2H-tin disulfide, two-dimensional (2D) nanosheet, number of layers: 1 by PBE+D3(BJ) => E_f -0.48 eV per atom
trigonal CrGeTe₂(101̄0) slab (P3̄m1), thickness t = 14.4 Å by PBE => work function Φ 4.31 eV